Computed values

At the r2SCAN level, the recoil ejection of Al(OH) from the surface of AlN(0001) with OH on three in four of the top Al atoms and H2O on the rest (kick along the outward normal to the group Al(OH) as a whole, which has 3 Al-N bonds to the surface and whose Al lies 2.28 Å below the highest atom, 1.00 nm² cell at 0 K) shows a mean Al–N anchoring bond length, pre-kick of 1.90 Å, a r(Al–O) within the group, before the kick of 1.75 Å, a r(O–H) within the group, before the kick of 0.96 Å, a summed Bader atomic charges of the moiety before the momentum kick of 1.58 e, a net atomic charge from Bader analysis of the Al atom about to be kicked of 2.41 e and an avg. Bader charge (bonded N neighbors, pre-kick) of -2.39 e.